We ran r2SCAN+rVV10 on Pb3SbTe2 (Immm) and found that its heat of formation is -0.3 eV/atom.
When LiAuSe (P4/nmm) is calculated with r2SCAN+D4, the heat of formation is -0.5 eV/atom.
We ran r2SCAN+rVV10 on BeLiSb (No. 186) and found that its heat of formation is -0.3 eV/atom.
We ran DFT-r2SCAN on OsRuRe8 (No. 38) and found that its heat of formation is 0.0 eV/atom.